FrTlH [R-3m] was studied in r²SCAN+rVV10, where its shortest Tl–H bond length equals 2.01 Å and its shortest Fr–H bond length equals 3.14 Å.
Within DFT-r2SCAN, Mg3Zn2Ga9 [Immm] is found to have a real part of the dielectric function at 633 nm of -23 and an imaginary part of the dielectric function at 633 nm of 41.
Within DFT-r2SCAN, Sc2Ni3Si4 [Cmce] is found to have a Sc-site Vzz of 2.57 ×10²¹ V/m², an EFG asymmetry (Sc) of 0.83, a magnitude of e²qQ/h at the Sc site of 13.7 MHz and a highest Sc NQR frequency of 2.71 MHz.
Within r²SCAN+rVV10, Po [R-3m] is found to have a plasma energy ħω_p of 11.00 eV, a root-mean-square Fermi velocity of 17.4 ×10⁵ m/s, a figure of merit ρ0λ of 7.09 ×10⁻¹⁶ Ω m², a minimum plasma frequency of 10.93 eV, a plasma frequency along the direction where it is highest of 11.04 eV and a ρ × λ (best axis) of 7.04 ×10⁻¹⁶ Ω m².